Simulation summary

SOGGA11 run on monoclinic BaCaSr2Cd4 (Pm) (remark: doubtful: it includes the strain energy of another functional's geometry) finished: E_mix (ref. BaSrCd2 and CaSrCd2, both R3m) = 9.821 meV/atom